Calculated properties

Be₂Cu₄SiGeSe₈ (space group Imm2)
functional: r²SCAN
mean distance from Ge to its 4 nearest neighbours: 2.446 Å

Ta2AlC MAX phase (space group P63/mmc), Cr substituting for Al, 1 in 8
functional: HSE06
density of states within about 0.4 eV of the Fermi level: 0.284 states/eV per atom
spin polarisation near the Fermi level: 6.53 %
largest spin moment on one atom: 3.861 μB

Hg₃Zn₅S₈ (space group Pm), V(Hg) (q = 0) (site 3 of 3), 32-atom simulation cell
functional: r²SCAN
remark: doubtful: the moment doesn't fit the electron count, so bands are partly filled on this k-mesh
net spin moment of the cell: 1.309 μB
largest spin moment on one atom: 0.235 μB

RuCoCu2Al5 (space group Imm2), (010) surface, 6.2 Å film
functional: PET-OMat-S (machine-learned potential)
surface energy: 1.07 J/m2

PdAl₂ (space group Pnma), Ge(Al) (10-fold site), sublattice concentration 1/16
functional: HISS
density of states within about 0.4 eV of the Fermi level: 0.181 states/eV per atom

W₂Mo₃S₆Se₄ (space group Cm), V(Mo) (q = 0) (site 1 of 3), 30-atom simulation cell
functional: r²SCAN+D3(BJ)
mean outward shift of the defect site's first shell of neighbours: 0.010 Å
largest shift of a host atom: 0.244 Å

LiYB₄H₁₆ (space group P4̄2m), V(H) (q = 0) (site 2 of 3), 44-atom supercell, referenced to the pure elements
functional: rMS-RPBEl
remark: doubtful: it includes the strain energy of another functional's geometry
formation energy: 1.71 eV

Ti₄CuAl₅ (space group P3m1), V(Al) (q = 0) (site 4 of 5), 40-atom supercell, referenced to the pure elements
functional: MACE-MPA-0 (machine-learned potential)
formation energy: 1.81 eV

MoCuAl₄ (space group P4/mmm)
functional: PBEsol
density of states within about 0.4 eV of the Fermi level: 0.502 states/eV per atom

KCrSeTe (space group R3m)
functional: LDA
magnetic moment: 0.75 μB/atom

YPd₄Au₃ (space group Pmma), Ag(Au) (site 2 of 3), sublattice concentration 1/12
functional: r²SCAN
lattice constant a: 9.315 Å
lattice constant b: 6.018 Å
lattice constant c: 4.883 Å
mean distance from the doped site to its 12 nearest neighbours: 2.922 Å
change in volume per atom: 0.019 %

GaB2As2Sb (space group Cm), neutral F interstitial, 30-atom cell
functional: r²SCAN
largest shift of a host atom: 0.142 Å

InGa₃Al₂N₆ (space group P3m1), Hg(Ga) (site 1 of 3), sublattice concentration 1/12
functional: SevenNet-l3i5+D3(BJ) (machine-learned potential)
substitution energy: 4.32 eV

TbNiSb₂ (space group P4/nmm), (1 0 0) slab, slab thickness = 6.4 Å
functional: PBEsol+DMFT
largest lasting moment of a d shell in the paramagnet: 0.118 μB
largest instantaneous moment of a d shell: 1.009 μB
mass enhancement of the quasiparticles: 1.231

TiAs2-type HfSb₂, (0 1 0) slab, slab thickness = 11.2 Å
functional: HSE06
work function: 4.38 eV

Pb₂CdSeTe₂ (space group P3̄m1), As(Te), sublattice concentration 1/8
functional: SCAN
remark: doubtful: it includes the strain energy of another functional's geometry
substitution energy: 1.41 eV

PbSn₄S₅ (space group I4)
functional: MACE-MPA-0 (machine-learned potential)
volume: 25.8 Å³/atom

monoclinic wolframite-type CuWO₄, (0 0 1) slab, slab thickness = 10.0 Å
functional: HSE06
remark: not the ground state
ionization potential: 8.71 eV

Hf₃Si₂ (space group P4/mbm), (1 0 0) slab, slab thickness = 17.4 Å
functional: r²SCAN
mean distance to the nearest neighbour: 2.614 Å
distance between the film's outermost nuclei: 16.16 Å
shortest distance between two atoms: 2.412 Å

Pb₅SSe₃Te (space group Cm), Pb(Se) (q = 0) (site 1 of 3), 30-atom simulation cell
functional: HSE06
calculated widest gap near the Fermi level: 0.211 eV
calculated gap between filled and empty levels: 0.000 eV

1T-TiS₂, Ge(Ti), sublattice concentration 1/9
functional: PET-OMAD-S+D3(BJ) (machine-learned potential)
substitution energy: 3.70 eV

CaMg6Zn6 (space group P6/mmm)
functional: r²SCAN
lattice constant a: 5.406 Å
lattice constant c: 9.561 Å
density: 3.967 g/cm³
mean distance to the nearest neighbour: 2.810 Å
shortest distance between two atoms: 2.703 Å

Ta (space group P63/mmc), (0001) surface, 9.3 Å film
functional: r²SCAN+D3(BJ)+SOC
work function: 3.31 eV
measured: Ta (A2, Im-3m): work function = 4.1 eV

Nb₆Mn₅Ru (space group Immm), (0 0 1) slab, slab thickness = 19.4 Å
functional: HISS
work function: 4.57 eV